r2SCAN+rVV10 gives CaGaRhSr (R3m, rhombohedral) a lightness in the CIE L*a*b* color space of 77, an a* coordinate in CIELAB color space of 2, a CIELAB yellow-blue coordinate b* of -1 and a CIELAB chroma of 2.
r2SCAN meta-GGA predicts that In4Mg5Zn (P4/mmm, tetragonal) has a lightness in the CIE L*a*b* color space of 94, an a* coordinate in CIELAB color space of -2, a CIELAB yellow-blue coordinate b* of 1 and a CIELAB chroma of 3.
r2SCAN meta-GGA gives Nb4GaSnC2 (P-6m2) a lightness in the CIE L*a*b* color space of 75, an a* coordinate in CIELAB color space of 1, a CIELAB yellow-blue coordinate b* of -2 and a CIELAB chroma of 2.
r2SCAN meta-GGA predicts that C4SbZr6 (Cmcm, orthorhombic) has a lightness in the CIE L*a*b* color space of 72, an a* coordinate in CIELAB color space of -1, a CIELAB yellow-blue coordinate b* of 1 and a CIELAB chroma of 1.
r2SCAN meta-GGA gives Al5HfRu6 (Immm, orthorhombic) a lightness in the CIE L*a*b* color space of 65, an a* coordinate in CIELAB color space of 3, a CIELAB yellow-blue coordinate b* of -5 and a CIELAB chroma of 6.
r2SCAN meta-GGA gives CuHf4Ir (P4/mmm, tetragonal) a lightness in the CIE L*a*b* color space of 77, an a* coordinate in CIELAB color space of -1, a CIELAB yellow-blue coordinate b* of 1 and a CIELAB chroma of 2.
r2SCAN meta-GGA predicts that HfZrO (P21/c) has a lightness in the CIE L*a*b* color space of 74, an a* coordinate in CIELAB color space of 0.00, a CIELAB yellow-blue coordinate b* of 0.00 and a CIELAB chroma of 0.00.
r2SCAN+rVV10 predicts that AuBiIn (C2/m, monoclinic) has a lightness in the CIE L*a*b* color space of 89, an a* coordinate in CIELAB color space of 0.00, a CIELAB yellow-blue coordinate b* of 4 and a CIELAB chroma of 4.
r2SCAN meta-GGA predicts that IrNi2Ru2 (P21/m, monoclinic) has a lightness in the CIE L*a*b* color space of 87, an a* coordinate in CIELAB color space of 1, a CIELAB yellow-blue coordinate b* of 0.00 and a CIELAB chroma of 1.
r2SCAN meta-GGA gives Ca4Pt3 (R-3m, rhombohedral) a lightness in the CIE L*a*b* color space of 78, an a* coordinate in CIELAB color space of -1, a CIELAB yellow-blue coordinate b* of -6 and a CIELAB chroma of 6.
r2SCAN meta-GGA predicts that HfNb2Si (Cmcm, orthorhombic) has a lightness in the CIE L*a*b* color space of 79, an a* coordinate in CIELAB color space of -3, a CIELAB yellow-blue coordinate b* of 6 and a CIELAB chroma of 7.
r2SCAN meta-GGA gives GeNi6Si (P4/mmm, tetragonal) a lightness in the CIE L*a*b* color space of 86, an a* coordinate in CIELAB color space of -1, a CIELAB yellow-blue coordinate b* of 7 and a CIELAB chroma of 7.
r2SCAN meta-GGA gives Ag2As2GeSiZr2 (P-4m2, tetragonal) a lightness in the CIE L*a*b* color space of 75, an a* coordinate in CIELAB color space of 0.00, a CIELAB yellow-blue coordinate b* of 2 and a CIELAB chroma of 2.
r2SCAN meta-GGA predicts that InMg2Pd3 (P-3m1, trigonal) has a lightness in the CIE L*a*b* color space of 82, an a* coordinate in CIELAB color space of 5, a CIELAB yellow-blue coordinate b* of 21 and a CIELAB chroma of 21.
r2SCAN meta-GGA gives PtAg6Au (P4/mmm) a lightness in the CIE L*a*b* color space of 86, an a* coordinate in CIELAB color space of 2, a CIELAB yellow-blue coordinate b* of 11 and a CIELAB chroma of 11.
r2SCAN meta-GGA gives Ag4Au5Cu (P4/mmm, tetragonal) a lightness in the CIE L*a*b* color space of 90, an a* coordinate in CIELAB color space of 1, a CIELAB yellow-blue coordinate b* of 29 and a CIELAB chroma of 29.
r2SCAN+rVV10 gives FrAmTe2 (R-3m) a lightness in the CIE L*a*b* color space of 51, an a* coordinate in CIELAB color space of 8, a CIELAB yellow-blue coordinate b* of -1 and a CIELAB chroma of 8.
r2SCAN meta-GGA gives HfPd8Sb2 (Immm, orthorhombic) a lightness in the CIE L*a*b* color space of 78, an a* coordinate in CIELAB color space of 2, a CIELAB yellow-blue coordinate b* of 1 and a CIELAB chroma of 2.
r2SCAN meta-GGA predicts that As4Cu3PdSr2 (P-4m2, tetragonal) has a lightness in the CIE L*a*b* color space of 65, an a* coordinate in CIELAB color space of 14, a CIELAB yellow-blue coordinate b* of 2 and a CIELAB chroma of 14.
r2SCAN meta-GGA gives TbNiAl4 (Cmcm) a lightness in the CIE L*a*b* color space of 80, an a* coordinate in CIELAB color space of -1, a CIELAB yellow-blue coordinate b* of -1 and a CIELAB chroma of 1.
r2SCAN meta-GGA predicts that Co3Mn2Zn (Cmmm, orthorhombic) has a lightness in the CIE L*a*b* color space of 75, an a* coordinate in CIELAB color space of 0.00, a CIELAB yellow-blue coordinate b* of -5 and a CIELAB chroma of 5.
r2SCAN meta-GGA predicts that CuGe4Pt2 (R-3m, rhombohedral) has a lightness in the CIE L*a*b* color space of 81, an a* coordinate in CIELAB color space of 6, a CIELAB yellow-blue coordinate b* of -1 and a CIELAB chroma of 6.
r2SCAN meta-GGA gives AsPt2Y5 (I4/mcm, tetragonal) a lightness in the CIE L*a*b* color space of 73, an a* coordinate in CIELAB color space of 3, a CIELAB yellow-blue coordinate b* of 11 and a CIELAB chroma of 12.
r2SCAN meta-GGA predicts that CGa2Ru2Y2 (C2/m, monoclinic) has a lightness in the CIE L*a*b* color space of 76, an a* coordinate in CIELAB color space of 0.00, a CIELAB yellow-blue coordinate b* of 3 and a CIELAB chroma of 3.